First-principles data

With HSE06, we obtain for O interstitial near the amorphous Al2O3/amorphous InGaZn4O7 interface (0.3 Å deep in the amorphous Al2O3 measured from interface #2, number of Al bonds 3 for charge 0 e and 3 for charge -2 e) (remark: one site in one model; a metastable level; the defect moves or rebonds away from this site; not converged with the cell's size; this method missed its lab check; includes rebonding) a configuration coordinate displacement ΔQ for the 0/-1 transition of 12.6 amu^½ Å.